Computed values

compound; space group; case; theory; remark; substitution energy E_sub [eV]
Ga2LiPt; Fm-3m; tin-on-gallium substitution, 1/16 substitution; SCAN; doubtful: it includes the strain energy of another functional's geometry; 0.8